A neutral vacant vanadium site in Zr2V3W in R-3m, no. 166 (24-atom cell, chemical potentials of the pure elements) was studied in r²SCAN, where its formation energy E_f equals 2.71 eV.
A neutral Hg-on-Te antisite (site 5 of 6) in Mg3Cd2HgTe6 in Cm, no. 8 (36-atom cell, chemical potentials of the pure elements) was studied in AM05 (remark: doubtful: it includes the strain energy of another functional's geometry), where its formation energy E_f equals 2.14 eV.
A neutral Ge-on-Pt antisite (site 2 of 5) in Mg3Pt12Ge in P4/mmm, no. 123 (32-atom cell, chemical potentials of the pure elements) was studied in PET-OMAD-S (machine-learned potential), where its formation energy E_f equals 0.43 eV.
A neutral In-on-La antisite in La6In2C in Fm-3m, no. 225 (36-atom cell, chemical potentials of the pure elements) was studied in PET-OMAD-S (machine-learned potential), where its formation energy E_f equals -0.09 eV.